Simulation summary

With EAM (force field), we obtain for FeCo2Pd (P4mm) a cell volume per atom of 12.3 Å³ per atom.

Calculations on Al3Ga2Mg3Pd (P-62m) with vdW-DF3-opt1 yield a cell volume per atom of 17.6 Å³ per atom.